{"compound": "NaNiInF6", "space_group": "P312", "method": "r2SCAN+U", "degree of cancellation of the positive thermal expansivity contribution by negative-γ phonon modes at T = 300 K (Hubbard-corrected r2SCAN) [%]": 2}